formula  symmetry  case  method  remark  result
trigonal Pt$_{2}$PdMn$_{3}$  P3m1, #156  -  r2SCAN meta-GGA  not the ground state  calculated density 12.01 g/cc; ⟨d$_{NN}$⟩ 2.663 Å; lattice parameter along the a axis 2.836 Å; c 13.13 Å; average of the 12 shortest interatomic distances from the Mn site 2.779 Å
ZnBrI  P63mc  at 4 GPa  rev-vdW-DF2  -  calculated density 5.920 g/cc; ⟨d$_{NN}$⟩ 2.679 Å; average of the 6 shortest interatomic distances from the Zn site 2.697 Å